DFT results

1. AlPtRuFe [F-43m]: r²SCAN real relative permittivity (n² − k²) at 633 nm 12, dielectric loss factor ε″ at 633 nm wavelength 26
2. ordered Hf<sub>0.75</sub>Ti<sub>0.25</sub>As<sub>0.5</sub>P<sub>0.5</sub> [P3m1]: r²SCAN shear modulus 86.6 GPa, elastic modulus 216 GPa, Poisson ratio (ν) 0.25, ρ<sub>calc</sub> 9.11 g/cm3, bulk modulus (K) 141 GPa, Ranganathan–Ostoja-Starzewski anisotropy index 0.63
3. MgSrGe<sub>3</sub> [Cmcm]: r²SCAN imaginary part of the dielectric constant due to interband transitions at 3 eV 18, imaginary part of the dielectric constant due to interband transitions at 5 eV 6.7
4. BiNiSe [P3m1]: r²SCAN+rVV10 ΔE<sub>f</sub> -0.24 eV per atom
5. WHoO<sub>4</sub>Cl [C2/m]: r²SCAN electron effective mass for density of states calculations 1.4 mₑ, effective density of states in the conduction band at room temperature 4.1e+19 per cm³, ΔE to next CB 0.44 eV, m<sub>h</sub>* 1.7 mₑ, hole density-of-states effective mass 9.5 mₑ, effective valence band density of states (300 K) 7.4e+20 per cm³
6. NdIrGe [Pnma]: r²SCAN ⟨V<sub>Bader</sub>⟩(Nd) 18.6 Å³, ⟨V<sub>Bader</sub>⟩(Ir) 24.2 Å³, ⟨V<sub>Bader</sub>⟩(Ge) 17.4 Å³
7. Ga<sub>2</sub>ZnCoSr [P4/mmm]: r²SCAN relative change in magnetic moment per unit volumetric strain, (dM/M)/(dV/V) 0.80, bulk modulus (K) 72.9 GPa
8. TlAg(BF4)2 [R-3]: HSE06 calculated smallest valence-to-conduction band separation at the same k-point 5.89 eV, calculated fundamental gap including spin–orbit effects 5.65 eV, calculated smallest direct gap including spin–orbit coupling (SOC) 5.70 eV